hexagonal ordered W$_{0.75}$Mo$_{0.25}$Te$_{1.5}$Se$_{0.5}$ in #187 was studied in r2SCAN+rVV10, where its mean onsite force constant of the tungsten atoms equals 294 N/m, its mean onsite force constant of the molybdenum atoms equals 283 N/m, its mean onsite force constant of the tellurium atoms equals 183 N/m and its mean onsite force constant of the selenium atoms equals 161 N/m. Within DFT (r2SCAN), monoclinic Sn$_{3}$Ca$_{2}$O$_{8}$ in #12 is found to have a mean onsite force constant of the calcium atoms of 127 N/m, a mean onsite force constant of the tin atoms of 434 N/m and a mean onsite force constant of the oxygen atoms of 202 N/m. Within DFT (r2SCAN), orthorhombic ordered Mg$_{0.75}$Hg$_{0.25}$O in #31 is found to have a mean onsite force constant of the magnesium atoms of 207 N/m, a mean onsite force constant of the mercury atoms of 110 N/m and a mean onsite force constant of the oxygen atoms of 188 N/m. Within DFT (r2SCAN), tetragonal Ru$_{2}$Si$_{3}$ is found to have a mean onsite force constant of the ruthenium atoms of 333 N/m and a mean onsite force constant of the silicon atoms of 185 N/m. Within r2SCAN+rVV10, antifluorite Rb$_{2}$Se is found to have a mean onsite force constant of the rubidium atoms of 28 N/m and a mean onsite force constant of the selenium atoms of 43 N/m. triclinic Co$_{3}$Zn$_{2}$O$_{8}$ in #2 was studied in r2SCAN+U, where its mean onsite force constant of the zinc atoms equals 141 N/m, its mean onsite force constant of the cobalt atoms equals 545 N/m and its mean onsite force constant of the oxygen atoms equals 251 N/m. Within DFT (r2SCAN), pyrite-type MgSe$_{2}$ is found to have a mean onsite force constant of the magnesium atoms of 74 N/m and a mean onsite force constant of the selenium atoms of 121 N/m. RbK2Br3 in P-3m1 was studied in r2SCAN+rVV10, where its mean onsite force constant of the rubidium atoms equals 33 N/m, its mean onsite force constant of the potassium atoms equals 31 N/m and its mean onsite force constant of the bromine atoms equals 31 N/m. orthorhombic Y$_{2}$SrSe$_{4}$ in #63 was studied in r2SCAN+rVV10, where its mean onsite force constant of the strontium atoms equals 67 N/m, its mean onsite force constant of the yttrium atoms equals 123 N/m and its mean onsite force constant of the selenium atoms equals 94 N/m. tetragonal AlPt$_{2}$Zr$_{2}$Sb in #122 was studied in DFT (r2SCAN), where its mean onsite force constant of the zirconium atoms equals 204 N/m, its mean onsite force constant of the platinum atoms equals 180 N/m, its mean onsite force constant of the aluminum atoms equals 118 N/m and its mean onsite force constant of the antimony atoms equals 162 N/m. hexagonal Sb$_{2}$Te was studied in r2SCAN+rVV10, where its mean onsite force constant of the antimony atoms equals 81 N/m and its mean onsite force constant of the tellurium atoms equals 64 N/m. Within r2SCAN+rVV10, tetragonal ordered AgIn$_{0.5}$Ga$_{0.5}$Se$_{2}$ in #82 is found to have a mean onsite force constant of the silver atoms of 50 N/m, a mean onsite force constant of the indium atoms of 139 N/m, a mean onsite force constant of the gallium atoms of 152 N/m and a mean onsite force constant of the selenium atoms of 128 N/m. rhombohedral ordered Ga$_{0.8}$Al$_{0.2}$Sb in #160 was studied in r2SCAN+rVV10, where its mean onsite force constant of the gallium atoms equals 132 N/m, its mean onsite force constant of the aluminum atoms equals 140 N/m and its mean onsite force constant of the antimony atoms equals 153 N/m. Within r2SCAN+U, rhombohedral Co$_{3}$MgBiO$_{8}$ in #166 is found to have a mean onsite force constant of the bismuth atoms of 325 N/m, a mean onsite force constant of the magnesium atoms of 170 N/m, a mean onsite force constant of the cobalt atoms of 536 N/m and a mean onsite force constant of the oxygen atoms of 248 N/m. Within DFT (r2SCAN), orthorhombic MoO$_{3}$ in #33 is found to have a mean onsite force constant of the molybdenum atoms of 745 N/m and a mean onsite force constant of the oxygen atoms of 266 N/m. Within DFT (r2SCAN), rhombohedral EuOF is found to have a mean onsite force constant of the europium atoms of 217 N/m, a mean onsite force constant of the oxygen atoms of 149 N/m and a mean onsite force constant of the fluorine atoms of 88 N/m. monoclinic CaMn$_{3}$O$_{13}$P$_{3}$ in #11 was studied in r2SCAN+U, where its mean onsite force constant of the calcium atoms equals 99 N/m, its mean onsite force constant of the manganese atoms equals 305 N/m, its mean onsite force constant of the phosphorus atoms equals 992 N/m and its mean onsite force constant of the oxygen atoms equals 335 N/m. Zn(N3)2 in C2 was studied in DFT (r2SCAN), where its mean onsite force constant of the zinc atoms equals 165 N/m and its mean onsite force constant of the nitrogen atoms equals 722 N/m. orthorhombic GaO in #44 was studied in DFT (r2SCAN), where its mean onsite force constant of the gallium atoms equals 276 N/m and its mean onsite force constant of the oxygen atoms equals 234 N/m. Within DFT (r2SCAN), monoclinic RbHB$_{2}$P$_{2}$O$_{9}$ in #14 is found to have a mean onsite force constant of the rubidium atoms of 23 N/m, a mean onsite force constant of the hydrogen atoms of 135 N/m, a mean onsite force constant of the boron atoms of 499 N/m, a mean onsite force constant of the phosphorus atoms of 1072 N/m and a mean onsite force constant of the oxygen atoms of 424 N/m. Within r2SCAN+rVV10, tetragonal ordered GaSb$_{0.5}$P$_{0.5}$ in #115 is found to have a mean onsite force constant of the gallium atoms of 146 N/m, a mean onsite force constant of the antimony atoms of 182 N/m and a mean onsite force constant of the phosphorus atoms of 165 N/m. hexagonal Ho$_{2}$OSeF$_{2}$ in #176 was studied in DFT (r2SCAN), where its mean onsite force constant of the holmium atoms equals 202 N/m, its mean onsite force constant of the oxygen atoms equals 192 N/m, its mean onsite force constant of the selenium atoms equals 117 N/m and its mean onsite force constant of the fluorine atoms equals 107 N/m. Within DFT (r2SCAN), monoclinic V$_{2}$Mg$_{2}$O$_{7}$ in #15 is found to have a mean onsite force constant of the magnesium atoms of 171 N/m, a mean onsite force constant of the vanadium atoms of 806 N/m and a mean onsite force constant of the oxygen atoms of 265 N/m. ZrRuSb in F-43m was studied in DFT (r2SCAN), where its mean onsite force constant of the zirconium atoms equals 114 N/m, its mean onsite force constant of the ruthenium atoms equals 135 N/m and its mean onsite force constant of the antimony atoms equals 136 N/m. Within DFT (r2SCAN), In2SiO5 in Pnnm is found to have a mean onsite force constant of the indium atoms of 300 N/m, a mean onsite force constant of the silicon atoms of 666 N/m and a mean onsite force constant of the oxygen atoms of 273 N/m. Gd4Zr3O12 in P-1 was studied in DFT (r2SCAN), where its mean onsite force constant of the gadolinium atoms equals 234 N/m, its mean onsite force constant of the zirconium atoms equals 337 N/m and its mean onsite force constant of the oxygen atoms equals 179 N/m. Within r2SCAN+rVV10, orthorhombic MgSrBaSe$_{3}$ in #62 is found to have a mean onsite force constant of the barium atoms of 71 N/m, a mean onsite force constant of the strontium atoms of 58 N/m, a mean onsite force constant of the magnesium atoms of 108 N/m and a mean onsite force constant of the selenium atoms of 83 N/m. orthorhombic ordered CaTe$_{0.8}$Se$_{0.2}$ in #71 was studied in r2SCAN+rVV10, where its mean onsite force constant of the calcium atoms equals 67 N/m, its mean onsite force constant of the tellurium atoms equals 79 N/m and its mean onsite force constant of the selenium atoms equals 64 N/m. Within r2SCAN+rVV10, Sr3CaS4 in P4/mmm is found to have a mean onsite force constant of the strontium atoms of 95 N/m, a mean onsite force constant of the calcium atoms of 66 N/m and a mean onsite force constant of the sulfur atoms of 84 N/m. Within DFT (r2SCAN), monoclinic IrP$_{2}$ in #14 is found to have a mean onsite force constant of the iridium atoms of 380 N/m and a mean onsite force constant of the phosphorus atoms of 274 N/m. hexagonal GeI$_{2}$ in #186 was studied in r2SCAN+rVV10, where its mean onsite force constant of the germanium atoms equals 48 N/m and its mean onsite force constant of the iodine atoms equals 47 N/m. Fe2Co3Ge in P-3m1 was studied in DFT (r2SCAN), where its mean onsite force constant of the iron atoms equals 184 N/m, its mean onsite force constant of the cobalt atoms equals 176 N/m and its mean onsite force constant of the germanium atoms equals 166 N/m.